DFT results

Crystal; Symmetry; Case; Method; Computed E_gap [eV]
I3Sc; R-3, rhombohedral; two-dimensional structure, 4L; HSE06+D3; 3.25
GaGe3Ti2; Amm2, orthorhombic; -; r²SCAN+SOC; 0.00
Al2GeS; I-42d, tetragonal; -; EV93; 1.55
(100)-oriented BaCuPS4 surface; I-4, tetragonal; 6.8 Å thick layer; r2SCAN; 2.64